{"compound": "the reaction Ru(cyclo[CCHCHCHCH])(Cp)* → Ru(Cp)* + cyclo[CCHCHCHCH]* on Ru(10-11)", "method": "harmonic transition-state theory on r2SCAN+rVV10//rev-vdW-DF2", "remark": "the same calculation in rev-vdW-DF2 missed its lab check on barriers; an adsorbate's ring lies on the surface, and has nearly left its metal", "log10 k_f(200 °C) in s⁻¹": 6.6, "log10 k_f(300 °C) in s⁻¹": 7.7, "log10 k_f(400 °C) in s⁻¹": 8.4}